Calculated properties

- Mo (110), bare, reaction benzotriazole → C6H4N3* + H* (by N-H scission), lateral cell area 1.12 nm², under 10 Pa of gas: transition-state theory on optB88-vdW//r2SCAN+rVV10 (remark: r2SCAN+rVV10 missed its lab check on sticking probabilities; with estimated vibrations) log10 of the net rate per site in s⁻¹, ignoring competing reactions (150 °C) 2.7, log10 of the net rate per site in s⁻¹, ignoring competing reactions (250 °C) 4.2, log10 of the net rate per site in s⁻¹, ignoring competing reactions (350 °C) 4.3, log10 of the net rate per site in s⁻¹, ignoring competing reactions (450 °C) 4.3
- homogeneous gas reaction in which RhCl(PF3) oxidatively adds CH4 to afford RhH(CH3)Cl(PF3): transition-state theory with Eckart tunneling on PBE0-D3(BJ)//ωB97X-D3(BJ) (remark: the same calculation in ωB97M-V missed its lab check on rates; needs a change of spin, so may be far slower; may be far slower at low pressure) log10 of the rate constant in cm³ molecule⁻¹ s⁻¹ (100 °C, singlet path, high-pressure limit) -13.6, log10 of the rate constant in cm³ molecule⁻¹ s⁻¹ (200 °C, singlet path, high-pressure limit) -13.5, log10 of the rate constant in cm³ molecule⁻¹ s⁻¹ (300 °C, singlet path, high-pressure limit) -13.3, log10 of the rate constant in cm³ molecule⁻¹ s⁻¹ (400 °C, singlet path, high-pressure limit) -13.2
- (001) face of silicon (2×1 structure, rest of the surface covered with H), band of the Si-Cl stretch of Cl bonded to Si (mixed with the motion of the slab's own bonds; one mode per cell) at the reacting site before the step Cl* + H* → HCl(g) (with one atom from each of two neighbouring top atoms that aren't dimerised (SiH-Cl and GeH-H); each site atom also has an outer H), A_cell = 2.4 nm²: r2SCAN+rVV10 mean length of the stretching bonds 2.072 Å, Cartesian force constant between the bond's two atoms (along the bond) 13.7 eV/Å²
- PtSe2 (top)/HfSe2 (bottom) bilayer with antiparallel alignment and AbC AcB stacking, atomic planes listed from the bottom, A/B/C for anions, layers strained to share one in-plane unit cell: optB86b-vdW (remark: not checked against measurements) electrostatic potential step (vacuum above minus below) -36.5 mV, interlayer shear mode of rigid layers 14.2 cm-1, interlayer breathing mode of rigid layers 27.4 cm-1
- dissociation of Al(Me-amd)(C2H5)* into Al(Me-amd)* and C2H5* on Al/Ir-terminated IrAl(110), Me-amd: N,N'-dimethylacetamidinate: rev-vdW-DF2 (remark: this method missed its lab check; an earlier saddle may be higher) activation barrier from the adsorbed reactant 0.41 eV
- amorphous In-Zn mixed oxide with a molar In-to-Zn ratio of 1:3, Zn atom (bonded to 5 O at 1.96 to 2.32 Å), quenched structure 4, no defects: r2SCAN with semicore states (remark: such values missed their lab check; a learned potential made the glass) quadrupole coupling C_Q of ⁶⁷Zn -23.0 MHz
- monoclinic HfO2, substitutional Mg impurity at the Hf site (Mg(Hf)), total spin moment of 1 μB in the -1 charge state and 0 μB in the -2 charge state: HSE06 (remark: one charge is never the lowest (negative U)) transition level above valence band (-1/-2) 1.05 eV, transition level below conduction band (-1/-2) 4.67 eV
- thermal ALD of CoSi2 on Si-terminated CoSi2(111) from CoCp(CO)2, then SiH3CH3, doses: 10 Pa for 2 s then 100 Pa for 10 s, with 5 s purges: a mean-field microkinetic model on r2SCAN+rVV10//rev-vdW-DF2 (worse than guessing on published processes) (remark: this model missed its lab check; growth from the precursor alone may be false; the model has no sink for the precursor's carbon, so any that stays limits growth; no growth of CoSi2, with solid C favoured; that may be false, as this functional puts deposition too far uphill; not yet steady) net Co growth per cycle (300 °C) 0.00 atoms/nm², net Si growth per cycle (300 °C) 0.00 atoms/nm²
- isolated neutral Ni–Zr diatomic system, lowest-energy state found, with respect to the isolated atoms: scalar-relativistic PBE0 (remark: not checked against measurements) interaction energy (0.25 Å apart) 11321.7 eV, interaction energy (0.3 Å apart) 7323.5 eV, interaction energy (0.35 Å apart) 4885.3 eV, interaction energy (0.4 Å apart) 3406.1 eV, interaction energy (0.45 Å apart) 2429.3 eV, interaction energy (0.5 Å apart) 1770.5 eV
- bare (0001)-oriented cobalt surface, Cl atom (bonded to 3 Co of the surface) of reacted MoCl5 (split into Cl4Mo (on Co) and Cl (on Co)), θ = 1.19 nm⁻²: r2SCAN ΔSCF on r2SCAN+rVV10 geometries (remark: not checked against measurements; other products may be lower) core-level Cl 2p3/2 binding-energy shift (relative to Cl bonded to H in gaseous HCl, after adding the adsorbate-free surface's work function) -3.88 eV, initial-state part of the Cl 2p3/2 shift (relative to Cl bonded to H in gaseous HCl, after adding the adsorbate-free surface's work function) 0.50 eV, final-state (screening) part of the Cl 2p3/2 shift (relative to Cl bonded to H in gaseous HCl, after adding the adsorbate-free surface's work function) -4.38 eV
- Al3Sc in Pm-3m, substitutional Mn impurity at the Sc site (Mn(Sc)): r2SCAN (remark: not checked against measurements) formation energy relative to that of Mn's most stable site (extreme Al-rich limit, where a native defect costs no energy) 0.00 eV, formation energy relative to that of Mn's most stable site (extreme Sc-rich limit, where a native defect costs no energy) 2.25 eV, formation energy relative to that of Mn's most stable site (chemical potentials midway between their two extremes) 0.52 eV
- the gas-phase dissociation TeH(SMe)⁺ → Te(SMe)⁺ + H: ωB97M-V//ωB97X-D3(BJ) (remark: not checked against measurements; a ground state's spin is unsure) dissociation energy at 0 K 2.65 eV
- amorphous Si3N4 with 4.3 NH2 and 4.3 NH per nm², reaction [C5HF6O2]* + Hf(NMe2)4 → NMe2* + [C5HF6O2]Hf(NMe2)3 (Hf(NMe2)4 = tetrakis(dimethylamido)hafnium) at a full inhibitor layer of hexafluoroacetylacetone (enol) (bound by Hhfac + NH2* → C5HO2F6* + NH3; 1.7 per nm²), 1.16 nm² cell: r2SCAN+rVV10 (remark: one patch of a glass that a learned potential made; the slab has a lower form) reacting Hf-O distance at the transition state 3.89 Å, reacting N-Si distance at the transition state 2.47 Å, reacting Hf-N distance at the transition state 2.22 Å, reacting O-Si distance at the transition state 1.78 Å
- gaseous BMe(NH3), name: ammine(methyl)boron: ωB97M-V without VV10//ωB97X-D3(BJ) (remark: not checked against measurements) mean static electronic polarizability 10.2 Å³
- dissociative ionization of gaseous C2F5Cl into CF3CFCl + F⁺ + 2 e⁻ by electron impact, parent molecule: chloropentafluoroethane: CCSD(T)//ωB97X-D3(BJ) thermochemical threshold energy at 0 K 22.30 eV
- amorphous InGaZnO4, O atom (neighbours Ga at 1.90 Å (which has 4 O), In at 2.24 Å (5 O), In at 2.25 Å (6 O), In at 2.37 Å (5 O)), defect-free, quenched sample 3, 1 eV broadening, energy scale calibrated to ZnO's measured peak: r2SCAN with half a core hole (remark: not checked against measurements; a learned potential made the glass) peak cross-section of the O K-edge absorption (1st of 3 peaks) 1.13 Mb, peak cross-section of the O K-edge absorption (2nd of 3 peaks) 1.01 Mb, peak cross-section of the O K-edge absorption (3rd of 3 peaks) 0.37 Mb
- amorphous WO3 with 4.1 × 10¹⁴ OH/cm² (model of W native oxide), HfCl4 adsorbed on a full inhibitor layer of bis(dimethylamino)dimethylsilane (bound by SiMe2(NMe2)2 + 2 H* → SiC4H13N* + C2H7N; 2.0 per nm²), slab cell with a surface area of 1.46 nm²: optB88-vdW//r2SCAN+rVV10 (remark: not checked against measurements; one patch of a glass that a learned potential made; other bonds change too) molecular adsorption energy (negative if bound) -1.33 eV
- a 4-layer stack of WSe2 in AbA BcB CaC AcA stacking, sites lettered from the bottom, anions in capitals: r2SCAN+rVV10 (remark: not checked against measurements) interlayer binding energy (per interface) 22.04 meV/Å², electrostatic potential step (vacuum above minus below) -96.8 mV, out-of-plane 2D polarization (positive upward) -0.857 pC/m
- hydroxylated α-Al2O3(0001), with 15.3 bridging OH per nm², C atom (in C9H24HfN3; bonded to 3 H and N; one of 3 alike) of the adsorbed product of the step O-H* + Hf(NEtMe)4 → O-Hf(NEtMe)3* + HNEtMe, coverage 0.73 per nm²: r2SCAN ΔSCF on r2SCAN+rVV10 geometries (remark: its lab check passed, but had no case like this; the product may have lower forms) core-level C 1s binding energy (from the vacuum level of the adsorbate-free surface, calibrated to one measured line) 289.27 eV
- homogeneous gas reaction in which PtCl2(CO) oxidatively adds HI to afford PtHCl2I(CO): ωB97X-D3(BJ) (remark: a species has a lower, rearranged form) reaction entropy at 298 K and 1 bar -141.0 J/(mol K), zero-point contribution to the reaction enthalpy 7.3 kJ/mol
- CH2CCCHCHC on Rh(211): r2SCAN+rVV10//rev-vdW-DF2 (remark: the same calculation in rev-vdW-DF2 missed its lab check; the slab's lower magnetic state isn't used) formation energy (against CH4(g) and H2(g)) 5.86 eV
- amorphous In-Ga-Zn-O (In:Ga:Zn = 1:1:2), O atom (bonded to 2 In, 1 Ga and 1 Zn; to 2 In and 1 Ga without the defect; 3.56 Å from the defect) at an O vacancy (charge 0; the missing O was bonded to 1 In, 1 Ga and 2 Zn; nearest metals Zn at 1.6 Å, Zn at 1.7 Å, In at 2.1 Å, Ga at 2.9 Å and Ga at 3.7 Å): r2SCAN (remark: not checked against measurements; a learned potential made the glass; includes a lasting rearrangement of the glass; with the core hole its sign may differ) initial-state O 1s binding-energy shift (relative to its element's mean in the defect-free film) 0.20 eV, initial-state O 1s binding-energy shift (relative to the same atom without the defect) 0.09 eV
- one Zn atom on free-standing monolayer 1H-WS2 with O in place of one S of the upper face, at the transition state for passing through: r2SCAN+rVV10 height above the sheet's mid-plane 0.67 Å, Bader charge of Zn 0.74 e, Hirshfeld moment of Zn 0.00 μB, net spin moment 0 μB, shortest Zn-O distance 1.84 Å, shortest Zn-S distance 2.24 Å
- interstitial H at the coincidence interface of C54 TiSi2(001) with Ru(0001), one solute atom per 0.79 nm², matched at 1:3 surface cells, rotated by 29.9°, Ru strained by 2% and 1.4%, with a the shortest axis and c the longest: PBEsol (remark: the same calculation in r2SCAN missed its lab check; an idealized interface, with no sites tried inside the Ru; the conductor would break within itself first) Rice-Wang change in the work of separation per solute atom (negative if embrittling) (solute on the Ru fracture surface) -1.04 eV